Calculations on Ga on N's site in wurtzite GaN [P63mc] (net spin 1 μB at charge +3 and 2 μB at charge +2, in a metastable form at charge +2) with DD-r2SCAN (remark: one charge is never the lowest (negative U)) yield a triple donor level (+3/+2) above Ev of 1.17 eV and a triple donor level (+3/+2) below Ec of 2.52 eV.
Calculations on the carbon–silicon complex (C_O–Si_Hf) in monoclinic hafnium oxide (most stable geometry for each charge state) with hybrid DFT (HSE06) (remark: its two charges lie on unlike sites or axes; not checked against measurements) yield a transition level (+2/-2) above Ev of 3.43 eV, a pressure dependence of the (+2/-2) level above EV, d(ET − EV)/dP of 11 meV/GPa and a shift per unit pressure of the (+2/-2) trap depth measured from the conduction band edge, EC − ET of -10 meV/GPa.
Calculations on the aluminum–oxygen complex (Al_Zn–O_i) in IGZO [P2/m] (ordered-cation model, ground-state structure for each q) with DFT (r2SCAN) (remark: not checked against measurements) yield a transition level (+1/-1) above Ev of 0.94 eV, a pressure dependence of the (+1/-1) level above EV, d(ET − EV)/dP of -16 meV/GPa and a shift per unit pressure of the (+1/-1) trap depth measured from the conduction band edge, EC − ET of 35 meV/GPa.
With hybrid DFT (HSE06), we obtain for manganese at the silicon position in 4H-silicon carbide [P6_3mc] (most stable geometry for each charge state) (remark: its two charges lie on unlike sites or axes; not checked against measurements) an acceptor level (0/-1) above Ev of 1.64 eV, a pressure dependence of the (0/-1) level above EV, d(ET − EV)/dP of 13 meV/GPa and a shift per unit pressure of the (0/-1) trap depth measured from the conduction band edge, EC − ET of -10 meV/GPa.
Calculations on silicon at the antimony position in rhombohedral antimony telluride with DD-RSH-CAM + a hydrogenic model with r2SCAN's band mass (remark: an unsure finite-size correction; spin-orbit coupling matters here, and is left out; this method missed its lab check) yield an acceptor level (0/-1) above Ev of 0.00 eV and an acceptor level (0/-1) below Ec of 0.28 eV.
Calculations on interstitial In in amorphous Si2N2O (ensemble mean over amorphous models, lowest-energy site in each) with DD-PBE0 on r2SCAN geometries (remark: not checked against measurements; a learned potential made the glass; the guest binds to a flaw of the glass in some cells) yield a triple donor level (+3/+2) above Ev of 0.91 eV and a double donor level (+2/+1) above Ev of 1.17 eV.
With r2SCAN+rVV10, we obtain for Zn substitutional at the Mo site of freestanding single-layer 2H-MoSe2 (remark: such values missed their lab check) a double acceptor level (-1/-2) above Ev of 1.86 eV, a double acceptor level (-1/-2) below Ec of -0.29 eV and a vacuum-referenced (-1/-2) charge transition level of -3.72 eV.
Calculations on silver at the silicon position in α-quartz silica [P3_221] (most stable geometry for each charge state) with DD-r2SCAN (remark: not checked against measurements) yield an acceptor level (0/-1) above Ev of 4.03 eV.
Calculations on an adatom of N on free-standing monolayer 2H-WS2 with dielectric-dependent range-separated hybrid r2SCAN (remark: the same atoms are lower as another defect; such values missed their lab check) yield a donor level (+1/0) above Ev of 0.52 eV, a donor level (+1/0) below Ec of 2.40 eV, a vacuum-referenced (+1/0) charge transition level of -5.91 eV, an acceptor level (0/-1) above Ev of 1.87 eV, an acceptor level (0/-1) below Ec of 1.06 eV and a vacuum-referenced (0/-1) charge transition level of -4.56 eV.
Calculations on the carbon–vacancy complex (C_B–V_B) in c-boron nitride (most stable geometry for each charge state) with hybrid DFT (HSE06) (remark: not checked against measurements) yield a double acceptor level (-1/-2) above Ev of 2.95 eV, a pressure dependence of the (-1/-2) level above EV, d(ET − EV)/dP of 6 meV/GPa and a shift per unit pressure of the (-1/-2) trap depth measured from the conduction band edge, EC − ET of -3 meV/GPa.
Calculations on a single Cr atom adsorbed on a suspended 2H-WSe2 monolayer with rev-vdW-DF2 (remark: such values missed their lab check) yield a donor level (+1/0) above Ev of 0.67 eV, a donor level (+1/0) below Ec of 0.93 eV and a vacuum-referenced (+1/0) charge transition level of -4.65 eV.
With r2SCAN+rVV10 + SOC, we obtain for free-standing InSe monolayer with an Cl adatom (remark: the same atoms are lower as another defect; such values missed their lab check) an acceptor level (0/-1) above Ev of 1.29 eV, an acceptor level (0/-1) below Ec of 0.75 eV and a vacuum-referenced (0/-1) charge transition level of -4.95 eV.
With DFT (r2SCAN), we obtain for the vacancy–vacancy complex (V_O–V_O) in rhombohedral lanthanum aluminate (most stable geometry for each charge state) (remark: not checked against measurements) a donor level (+1/0) above Ev of 3.20 eV.
Calculations on a vacancy of O in cubic Y2O3 [Ia-3] (in its lowest form at each charge) with DFT (r2SCAN) (remark: not checked against measurements) yield a donor level (+1/0) above Ev of 3.48 eV, a pressure dependence of the (+1/0) level above EV, d(ET − EV)/dP of 3 meV/GPa and a shift per unit pressure of the (+1/0) trap depth measured from the conduction band edge, EC − ET of 24 meV/GPa.
Calculations on carbon at an interstitial site in In4AsP3 [P-43m] (alloy with an ordered atomic arrangement) with hybrid DFT (HSE06) (remark: a charge may not be stable; a lower state may be missing; this method missed its lab check) yield a double donor level (+2/+1) above Ev of 0.26 eV and a double donor level (+2/+1) below Ec of 0.88 eV.
Calculations on the carbon–hydrogen complex (C_Si–H_i) in beta-silicon nitride (total magnetic moment 0 μB for q = +1 and 1 μB for q = 0) with DFT (r2SCAN) (remark: one charge is never the lowest (negative U); this method missed its lab check) yield a donor level (+1/0) above Ev of 2.29 eV and a donor level (+1/0) below Ec of 2.70 eV.
With DD-r2SCAN, we obtain for aluminum at the tin position in rutile tin dioxide (most stable geometry for each charge state) (remark: not checked against measurements) a donor level (+1/0) above Ev of 0.91 eV, a pressure dependence of the (+1/0) level above EV, d(ET − EV)/dP of -10 meV/GPa and a shift per unit pressure of the (+1/0) trap depth measured from the conduction band edge, EC − ET of 64 meV/GPa.
With hybrid DFT (HSE06), we obtain for Ti on Hf's site in HfZrO4 [Cmmm] (remark: less sure for a partly filled d or f shell; the host's gap may be too narrow; this method missed its lab check) an acceptor level (0/-1) above Ev of 3.56 eV and an acceptor level (0/-1) below Ec of 1.76 eV.
Calculations on a vacancy of Ga in free-standing monolayer GaS with rev-vdW-DF2 (remark: its spin or shape changed in this method; such values missed their lab check) yield a double acceptor level (-1/-2) above Ev of 2.94 eV, a double acceptor level (-1/-2) below Ec of -0.51 eV and a vacuum-referenced (-1/-2) charge transition level of -3.50 eV.
Calculations on the yttrium–hydrogen complex (Y_Al–H_i) in aluminum nitride (most stable geometry for each charge state) with DD-r2SCAN (remark: not checked against measurements) yield a transition level (+1/-1) above Ev of 3.89 eV, a pressure dependence of the (+1/-1) level above EV, d(ET − EV)/dP of 7 meV/GPa and a shift per unit pressure of the (+1/-1) trap depth measured from the conduction band edge, EC − ET of 37 meV/GPa.
With DFT (r2SCAN), we obtain for the nitrogen–nitrogen complex (N_O–N_O) in monoclinic gallium oxide (most stable geometry for each charge state) (remark: the pair may not be bound; its two charges lie on unlike sites or axes; not checked against measurements) a transition level (0/-2) above Ev of 2.73 eV, a pressure dependence of the (0/-2) level above EV, d(ET − EV)/dP of 17 meV/GPa and a shift per unit pressure of the (0/-2) trap depth measured from the conduction band edge, EC − ET of 28 meV/GPa.
With hybrid DFT (HSE06), we obtain for Te-substitutional N in freestanding ML GaTe (remark: such values missed their lab check) an acceptor level (0/-1) above Ev of 0.81 eV, an acceptor level (0/-1) below Ec of 1.36 eV and a vacuum-referenced (0/-1) charge transition level of -4.92 eV.
Calculations on interstitial O in amorphous In-Ga-Zn oxide (In:Ga:Zn = 1:4:1) (at a site where it rests at charge 0 as a peroxide ion, with O bonded to Ga at 1.90 Å, Zn at 2.00 Å, and O bonded to Ga at 2.00 Å, Ga at 2.18 Å) with hybrid DFT (HSE06) (remark: a learned potential made the glass; not checked against measurements, and a related check on crystals missed; one site in one model) yield a transition level (0/-2) above Ev of 1.26 eV.
With r2SCAN+rVV10, we obtain for interstitial hafnium within the layer of free-standing single-layer 1T-HfSe2 (remark: such values missed their lab check) a double donor level (+2/+1) above Ev of 0.55 eV, a double donor level (+2/+1) below Ec of 0.40 eV and a vacuum-referenced (+2/+1) charge transition level of -5.34 eV.
Calculations on N_S in free-standing monolayer penta-PdS2 with hybrid DFT (HSE06) (remark: such values missed their lab check) yield an acceptor level (0/-1) above Ev of 2.21 eV, an acceptor level (0/-1) below Ec of -0.02 eV and a vacuum-referenced (0/-1) charge transition level of -4.00 eV.
With r2SCAN with HSE06 band edges, we obtain for aluminum at the carbon position in silicon carbodiimide nitride [Aea2] (remark: an unsure finite-size correction; the host's gap may be too narrow; this method missed its lab check) a transition level (+3/+1) above Ev of 0.96 eV and a transition level (+3/+1) below Ec of 4.81 eV.
Calculations on Br on O's site in alpha-Al2O3 [R-3c] (net spin 1 μB at charge +4 and 2 μB at charge +3, in a metastable form at charge +3) with DD-r2SCAN (remark: it has rearranged away from the named sites; one charge is never the lowest (negative U); the spin is unsure; an unsure charge correction) yield a transition level (+4/+3) above Ev of 2.27 eV and a transition level (+4/+3) below Ec of 7.88 eV.
With dielectric-dependent range-separated hybrid r2SCAN, we obtain for Pd substitutional at the Mo site of freestanding single-layer 2H-MoTe2 (remark: such values missed their lab check) a double donor level (+2/+1) above Ev of -0.05 eV, a double donor level (+2/+1) below Ec of 1.95 eV, a vacuum-referenced (+2/+1) charge transition level of -5.45 eV, a donor level (+1/0) above Ev of 0.58 eV, a donor level (+1/0) below Ec of 1.32 eV and a vacuum-referenced (+1/0) charge transition level of -4.82 eV.
With HSE06 on r2SCAN geometries, we obtain for interstitial Cu in a-C:H (36 at.% H) (ensemble mean over amorphous models, lowest-energy site in each) (remark: not checked against measurements; the glass is a bond-switching model) a donor level (+1/0) above Ev of 1.27 eV and an acceptor level (0/-1) above Ev of 2.65 eV.
With hybrid DFT (HSE06), we obtain for barium at the cerium position in fluorite ceria (remark: r2SCAN misplaces the host's 4f levels; the host's gap may be too narrow) a transition level (+2/0) above Ev of 1.20 eV, a transition level (+2/0) below Ec of 2.43 eV, a transition level (0/-2) above Ev of 1.39 eV and a transition level (0/-2) below Ec of 2.24 eV.
With HISS, we obtain for calcium at the zirconium position in baddeleyite (zirconia) (total magnetic moment 1 μB for q = -1 and 0 μB for q = -2) (remark: one charge is never the lowest (negative U); this method missed its lab check) a double acceptor level (-1/-2) above Ev of 1.45 eV and a double acceptor level (-1/-2) below Ec of 4.69 eV.
Calculations on Ga on As's site in CuAu-I ordered InGaAs2 [P-4m2] (an ordered alloy, in its lowest form at each charge) with hybrid DFT (HSE06) (remark: not checked against measurements) yield an acceptor level (0/-1) above Ev of 0.58 eV, a pressure dependence of the (0/-1) level above EV, d(ET − EV)/dP of 14 meV/GPa and a shift per unit pressure of the (0/-1) trap depth measured from the conduction band edge, EC − ET of 90 meV/GPa.